Simulation summary

With RPBE on r2SCAN geometries, we obtain for vacancy-assisted Si migration in hexagonal VN (space group #187) (on the V sublattice, in a pair with one V vacancy) (remark: not checked against measurements; a structure wasn't relaxed in its final electronic state) a solute–vacancy binding enthalpy at 0 K (positive when the pair is bound) of 0.80 eV.
With PBE0-D3(BJ)/SMD//B3LYP-D4, we obtain for Si-O bond breaking by HF(aq) in SiGe modeled as a SiH(GeH$_3$)$_2$-OH cluster (3 additional explicit H₂O, etchant at 1 mol L⁻¹, associative reaction path) (remark: this method missed its lab check) a free energy of the pre-reaction complex with respect to the isolated reactants at 25 °C of 13.9 kJ/mol, a G(TS1) − ΣG(isolated reactants) at 25 °C (Si–F bond formation and 2 H transfers) of 57.1 kJ/mol, a ΔG of the adduct intermediate with respect to the separate reactants at 25 °C of 51.8 kJ/mol, a ΔG$_{TS2}$ (Si-O breaking + 2 H transfers, T = 25 °C, relative to the free reactants) of 56.5 kJ/mol and a Gibbs energy ΔG of the post-reactive complex relative to the reactants at infinite separation (25 °C) of 16.2 kJ/mol.
Calculations on thermal ALD of CuAl on Al/Cu-terminated η2-CuAl(001) (axes b < c < a) from Cu(acac)2, then AlCl3, then H2 (doses: 10 Pa for 2 s then 100 Pa for 10 s then 100 Pa for 10 s, with 5 s purges, acac: acetylacetonate) with a mean-field microkinetic model on r2SCAN+rVV10//rev-vdW-DF2 (worse than guessing on published processes) (remark: this model missed its lab check; growth from the precursor alone may be false; the precursor already loosens a ligand as it lands; the model has no sink for the precursor's carbon, so any that stays limits growth; saturation is unsure, as dense layers rebuild the surface; no growth of CuAl, with solid Al2O3 favoured; that may be false, as this functional puts deposition too far uphill) yield a net growth per cycle (GPC) of Al at 400 °C of 0.00 atoms/nm² and a net growth per cycle (GPC) of Cu at 400 °C of 0.00 atoms/nm².
Calculations on Ag replacing vanadium (Ag$_{\mathrm{V}}$) in trigonal V$_2$N (space group #162) with RPBE on r2SCAN geometries (remark: not checked against measurements) yield an Ag impurity formation energy, referenced to bulk Ag and bulk V of 4.14 eV.
With rev-vdW-DF2, we obtain for the band of the antisymmetric deformation of SiH3 bonded to O (mixed with the umbrella of SiH3 bonded to O; Si-O stretch of O bonded to Ga and Si; the higher in wavenumber of 2 such; one mode per cell) at the reacting site before the step O-SiH3* + H2O → O-SiH2(OH)* + H2 (earlier: SiH3(NiPr2) binds at O-H and loses NiPr2 as HNiPr2) on amorphous InGaZnO4 with 6.9 OH per nm² (1.2 nm² cell) (remark: not checked against measurements; one small patch, and a learned potential made the glass) an I$_{IR}$ per cell (E ⊥ surface) of 6.4 km/mol.
Calculations on adsorbed Al(CH$_3$) on the mixed Al/Ni-terminated (110) surface of NiAl with an Al(CH$_3$) precoverage of 5.3 per nm² (in-plane cell area 0.94 nm²) with RPBE//rev-vdW-DF2 (remark: the same calculation in rev-vdW-DF2 missed its lab check on clean surfaces) yield a reaction energy of formation from solid aluminum, gaseous CH$_4$ and gaseous H$_2$ of 0.19 eV and a weakening of adsorption relative to the clean surface (positive if weaker) of 0.24 eV.
Calculations on the N-terminated rock-salt TaN(111) / hcp Ru(0001) junction (stack given from the bottom upwards, 3:4 matched surface cells, coherency strain up to 0.2%, azimuthal misorientation 30° between successive crystals' close-packed rows) with PBEsol + Landauer transport (remark: the same calculation in r2SCAN missed its lab check on sharp joins of pure metals; an idealized interface; a layer is distorted or partly rebuilt) yield a resistance-area product of 5.48 fΩ m², an average reflected fraction of electrons incident from the lower TaN crystal of 90.2 %, an electron reflection coefficient R (mean), top Ru side incidence of 90.2 % and a specific Landauer conductance (per unit area) of 0.1645 ×10¹⁵ S/m².
With HSE06 on r2SCAN+rVV10 geometries, we obtain for La:HfO$_2$, monoclinic P21/c, with La on 6.25% of cation sites, compensating V_O on 1.56% and uncompensated V_O on 3.12% of O sites (zero pressure, one Hf$_{30}$La$_2$O$_{61}$ SQS) (remark: not checked against measurements) an energy of the highest filled state with respect to the polar Pca2_1 phase's, with the anions as the alignment reference of 0.10 eV and a conduction band minimum relative to that of the polar Pca21 phase (aligned at the anions) of 0.12 eV.